Compound	Case	Functional	Remark	Quadrupole coupling C_Q of ⁶⁷Zn [MHz]
a-InGaZnO4 (cooling rate 270 K/ps)	Zn atom (bonded to 4 O at 1.99 to 2.11 Å), quenched, defect-free, sample ID 8	LAK on r2SCAN geometries	such values missed their lab check; a learned potential made the glass	34.2